HSE06 on r²SCAN geometries run on a-In–Ga–Zn–O with cation ratio In:Ga:Zn = 3:2:1, O atom (bonded to 3 In and 1 Ga; 3.17 Å from the defect) at interstitial H (charge -1; as H on metal; nearest metals Zn at 1.6 Å, In at 1.9 Å, In at 2.8 Å, Ga at 3.1 Å and In at 3.4 Å) (remark: such values missed their lab check; a learned potential made the glass; usually not the lowest form at this charge; includes a lasting rearrangement of the glass) finished: ¹⁷O NMR quadrupolar coupling parameter C_Q = -2.75 MHz
HSE06 on r²SCAN geometries run on amorphous In2O3, O atom (bonded to 4 In; 3.18 Å from the defect) at interstitial H (charge +1; as a hydroxyl; nearest metals In at 2.6 Å, In at 2.6 Å, In at 2.6 Å, In at 2.7 Å and In at 2.8 Å) (remark: such values missed their lab check; a learned potential made the glass) finished: ¹⁷O NMR quadrupolar coupling parameter C_Q = 1.47 MHz